Crystal	Symmetry	System	Functional	Result
SnZrTi₂Pb₄O₁₂	Fmm2	-	HSE06	mean Zr–neighbor distance (6 nearest neighbors) 2.092 Å
(10-10) In₃NiCa₃Ge₂ surface	P-62m	thickness t = 18.9 Å	HSE06	theoretical Eg 0.00 eV
potassium bichromate (K₂Cr₂O₇)	C2/c	neutral O vacancy (site 4 of 4), 44-atom supercell	PBEsol+U	net magnetic moment of the simulation cell (spin only) 2 μB; maximum local spin moment 2.159 μB
Mg2HfZn3	-	(101) film, about 12 Å thick ({310} on the underlying cubic axes), with Ca for the outermost Mg	HSE06	vacuum work function 3.28 eV
PtNi3	R-3m	(10-10) surface, 4.5 Å film	PBEsol	N(E) within ~0.2 eV of EF 1.859 states/eV per atom; spin polarization near the Fermi level -71.90 %; maximum local spin moment 0.867 μB
(11-20) ordered LaP₀.₅As₀.₅ surface	R-3m	thickness t = 4.3 Å	PBEsol	electron affinity χ 2.54 eV
ordered Sr₂Zn₀.₅Cd₀.₅Ge₂OS₆	P-4	-	SevenNet-0 (machine-learned potential)	volume per atom 24.3 Å3/atom
Ir₃Zr₂Mg	P4/mmm	Ni incorporated on the Ir sublattice (next to 6 Ir, 4 Mg and 4 Zr), 1-in-12 replacement	optB88-vdW	N(E) within ~0.4 eV of EF 0.567 states/eV per atom